reaction MoH2Cp2* → MoH2(Cp)* + (Cp)* on Mo(110) precovered with 11.4 H per nm², 1.75 nm² cell / RPBE//rev-vdW-DF2 (remark: an adsorbed state may be short-lived; the top lies below the separated reactants or products) / energy barrier for the surface reaction from the adsorbed initial state -0.01 eV
elementary step COOH* + * → CO* + OH* on Ru(0001) / rev-vdW-DF2 (remark: this method missed its lab check) / energy barrier for the surface reaction from the adsorbed initial state 0.45 eV
reaction cyclo[CCCHCHCH]* → CCHCHCHC* on Mo/Si-terminated tetragonal MoSi2(110) / r²SCAN+rVV10//rev-vdW-DF2 (remark: the same calculation in rev-vdW-DF2 missed its lab check; a much lower path may exist) / energy barrier for the surface reaction from the adsorbed initial state 2.15 eV
loss of a C atom from CCHCHCCHO* to the Ir(111) surface, leaving CHCHCCHO* + C* / rev-vdW-DF2 (remark: this method missed its lab check) / energy barrier for the surface reaction from the adsorbed initial state 1.26 eV
cyclo[CH(SiCl₃)CHCHCHCH]* → cyclo[CH(SiCl₂)CHCHCHCH]* + Cl* on C54-type TiSi₂(111) with Si termination / r²SCAN+rVV10//rev-vdW-DF2 (remark: the same calculation in rev-vdW-DF2 missed its lab check) / energy barrier for the surface reaction from the adsorbed initial state 1.12 eV / apparent activation energy relative to the gas-phase reactant 0.34 eV
the reaction AlClF2* → AlClF* + F* on Al/Ir-terminated IrAl(110) / optB88-vdW//rev-vdW-DF2 (remark: the same calculation in rev-vdW-DF2 missed its lab check) / energy barrier for the surface reaction from the adsorbed initial state 0.75 eV / apparent activation energy relative to the gas-phase reactant -1.56 eV
loss of hydrogen to the surface, cyclo[CH₂CH₂CH₂CH₂CH]* → cyclo[CH₂CH₂CH₂CHCH]* + H*, on Al-terminated θ-CuAl₂(001) / optB88-vdW//rev-vdW-DF2 (remark: the same calculation in rev-vdW-DF2 missed its lab check) / energy barrier for the surface reaction from the adsorbed initial state 1.00 eV
elementary step Rh(C₂H₄)F₅* + * → RhF₅* + C₂H₄* on Rh(111) / r²SCAN+rVV10//rev-vdW-DF2 (remark: the same calculation in rev-vdW-DF2 missed its lab check; the energy of spin polarization is rev-vdW-DF2's; the slab's lower magnetic state isn't used) / energy barrier for the surface reaction from the adsorbed initial state 1.48 eV
elementary step CH₂N* + * → CH₂* + N* on CoSi₂(111) with Si termination / RPBE//rev-vdW-DF2 / energy barrier for the surface reaction from the adsorbed initial state 2.00 eV
BHF₂(a) → BF₂(a) + H(a) on the W(110) facet / optB88-vdW//rev-vdW-DF2 (remark: the same calculation in rev-vdW-DF2 missed its lab check) / energy barrier for the surface reaction from the adsorbed initial state 0.22 eV / apparent activation energy relative to the gas-phase reactant -0.93 eV
the reaction Ti(N(CH3)2)2(NH3)* → Ti(N(CH3)2)(NH3)* + N(CH3)2* on N/Ti-terminated TiN(100) / optB88-vdW//rev-vdW-DF2 (remark: the same calculation in rev-vdW-DF2 missed its lab check; a lower path, on which other bonds change too, may exist) / energy barrier for the surface reaction from the adsorbed initial state 1.72 eV
reaction Mo((CH3)3CN)2(N(CH3)2)2(NH2)* → Mo((CH3)3CN)2(N(CH3)2)2(NH)* + H* on Mo/N-terminated β-Mo2N(001) / r²SCAN+rVV10//rev-vdW-DF2 (remark: the same calculation in rev-vdW-DF2 missed its lab check) / energy barrier for the surface reaction from the adsorbed initial state 1.49 eV
CHCHCCHC(a) → CCHCCHC(a) + H(a) on the Ni(111) facet / rev-vdW-DF2 (remark: this method missed its lab check) / energy barrier for the surface reaction from the adsorbed initial state 0.75 eV
surface reaction CH₃N(C)CH₂CH₂N_ads → CH₃NCH₂CH₂N_ads + C_ads at the Al/Ni-terminated (110) surface of NiAl / optB88-vdW//rev-vdW-DF2 (remark: the same calculation in rev-vdW-DF2 missed its lab check) / energy barrier for the surface reaction from the adsorbed initial state 1.05 eV